| Compound | Space group | Theory | Remark | ΔHf [eV per atom] |
|---|---|---|---|---|
| La2Ag3AlSn4 | #115 | HSE06 hybrid DFT | doubtful: it includes the strain energy of another functional's geometry | -0.46 |